Computed values

crystal; symmetry; system; functional; average DOS within approximately ±0.2 eV of the Fermi level [states/eV per atom]
Rh₃Pt(100); I4/mmm; 9.5 Å thick layer; vdW-DF-C09; 1.799
BaPtZn₃; I4mm; -; PBEsol; 0.485